{"formula": "RuCuAl3", "sg": "I4mm", "case": "(110) surface plane, 6.6 Å thick film", "xc": "LDA", "WF [eV]": 4.6}
{"formula": "Ca3PdCu", "case": "(010) film, about 8 Å thick (on the ordered crystal's own axes)", "xc": "WC", "WF [eV]": 2.1}
{"formula": "Mg3La3AuIn2", "sg": "P-62m", "case": "(10-10) surface plane, 13.3 Å thick film", "xc": "BLYP", "WF [eV]": 2.1}
{"formula": "MgY2Cu2", "sg": "P4/mbm", "case": "(100) surface plane, 11.4 Å thick film", "xc": "SCAN+rVV10", "WF [eV]": 3.3}
{"formula": "Ir2Rh3", "sg": "P21/m", "case": "(010) surface, 5.7 Å film", "xc": "PBEsol", "WF [eV]": 5.3}
{"formula": "Ba3O", "sg": "Cmme", "case": "(110) surface plane, 12.0 Å thick film", "xc": "HSE06", "WF [eV]": 2.1}
{"formula": "Y2FeNiGe4", "sg": "Amm2", "case": "(010) surface plane, 6.1 Å thick film", "xc": "HSE06", "remark": "doubtful: the cells may differ in a second way, such as a distortion that only some of them made, so their differences needn't come from the stated change", "WF [eV]": 4.2}
{"formula": "WNi2", "sg": "P6/mmm", "case": "(10-10) surface, 7.0 Å film", "xc": "BEEF-vdW", "WF [eV]": 5.1}
{"formula": "NiAl4", "sg": "I4/mmm", "case": "(110) surface plane, 3.9 Å thick film", "xc": "HISS", "WF [eV]": 4.5}
{"formula": "iridium monoboride", "sg": "Pnma", "case": "(010) surface plane, 7.7 Å thick film", "xc": "HSE06", "WF [eV]": 5.1}
{"formula": "ScVO3", "sg": "R-3", "case": "(10-11) surface plane, 8.5 Å thick film", "xc": "LDA", "WF [eV]": 3.3}
{"formula": "LaZnAl", "sg": "C2/m", "case": "(110) surface, 15.8 Å film", "xc": "r2SCAN", "WF [eV]": 3.1}